Calculated properties

At the HSE03 level, a boron-for-carbon substitution in rock-salt ZrC (1 of 16 replaced) shows a density of electronic states g(E) within roughly 0.4 eV on either side of the Fermi level of 0.154 states/eV per atom.

At the rMS-RPBEl level, an iodine-for-chlorine substitution (1-fold site) in tetragonal K2NbCl6 (#128) (1 of 24 replaced) shows a density of electronic states g(E) within roughly 0.4 eV on either side of the Fermi level of 0.818 states/eV per atom.

At the r2SCAN+rVV10 level, a neutral germanium antisite on the platinum site (next to 12 Pt) in cubic Pt7Ge (#225) (32 atoms/cell) shows a density of electronic states g(E) within roughly 0.4 eV on either side of the Fermi level of 0.809 states/eV per atom.

According to DFT (PBEsol), a neutral palladium antisite on the magnesium site in tetragonal MgPt4PdSb (#123) (28 atoms/cell) has a density of electronic states g(E) within roughly 0.4 eV on either side of the Fermi level of 0.557 states/eV per atom.

At the DFT-LDA level, SrAu2Ga2 (Cmme) shows a density of electronic states g(E) within roughly 0.4 eV on either side of the Fermi level of 0.436 states/eV per atom.

According to rMS-RPBEl, neutral carbon in an interstitial position in orthorhombic Mo2Ir3B5 (#44) (50 atoms/cell) has a density of electronic states g(E) within roughly 0.4 eV on either side of the Fermi level of 0.397 states/eV per atom.

At the DFT (PBEsol) level, trigonal Ru2Cu7Al3 (#156) shows a density of electronic states g(E) within roughly 0.4 eV on either side of the Fermi level of 0.489 states/eV per atom.

At the mBEEF level, a neutral S vacancy (site 6 of 6) in Mo3VS6Se2 (Cm) (24-atom cell) shows a density of electronic states g(E) within roughly 0.4 eV on either side of the Fermi level of 0.233 states/eV per atom, a spin polarization around the Fermi energy of 0.69 %, a net spin magnetic moment per cell of 1.309 μ_B and a largest atomic spin magnetic moment of 0.998 μ_B.

At the vdW-DF2 level, a manganese-for-cobalt substitution in trigonal Co2AlSi2 (#164) (1 of 12 replaced) shows a density of electronic states g(E) within roughly 0.4 eV on either side of the Fermi level of 0.507 states/eV per atom.

At the WC level, cubic CeAgCd2 (#225) shows a density of electronic states g(E) within roughly 0.4 eV on either side of the Fermi level of 2.169 states/eV per atom, a spin polarization around the Fermi energy of 56.57 % and a largest atomic spin magnetic moment of 0.709 μ_B.

According to rSCAN, cubic InAu (#221) has a density of electronic states g(E) within roughly 0.4 eV on either side of the Fermi level of 0.388 states/eV per atom.

According to DFT (PBEsol), an arsenic-for-sulfur substitution (site 1 of 2) in orthorhombic UScS3 (#63) (8.33% As substitution) has a density of electronic states g(E) within roughly 0.4 eV on either side of the Fermi level of 1.283 states/eV per atom, a spin polarization around the Fermi energy of 82.08 %, a net spin magnetic moment per cell of 9.321 μ_B and a largest atomic spin magnetic moment of 2.003 μ_B.

According to BEEF-vdW, trigonal BaY2S3 (#164) has a density of electronic states g(E) within roughly 0.4 eV on either side of the Fermi level of 0.394 states/eV per atom.

At the MVS level, tetragonal GdCoC (#131) shows a density of electronic states g(E) within roughly 0.4 eV on either side of the Fermi level of 0.531 states/eV per atom, a spin polarization around the Fermi energy of -36.72 % and a largest atomic spin magnetic moment of 6.744 μ_B.

According to OFR2, a neutral Hf interstitial in HfNb5C4 (P-1) (30-atom cell) has a density of electronic states g(E) within roughly 0.4 eV on either side of the Fermi level of 0.409 states/eV per atom.

At the DFT-LDA level, a zinc-for-gold substitution (next to 1 Au, 4 Bi, 4 Cu and 1 Sn) in tetragonal Au2Cu2SnBi (#107) (1 of 10 replaced) shows a density of electronic states g(E) within roughly 0.4 eV on either side of the Fermi level of 0.351 states/eV per atom.